Calculations on Na8La2O4(O2)3 in R3m with HSE06 yield a calculated direct gap Eg^dir of 4.08 eV. With HSE06, we obtain for PbLu2TiO6 in P21/m a calculated direct gap Eg^dir of 3.82 eV. With HSE06, we obtain for Tl3YF6 in P21/c a calculated direct gap Eg^dir of 5.19 eV. With GGA-PBE, we obtain for HSi3O5F in Pm an enthalpy of formation of -2.5 eV per atom.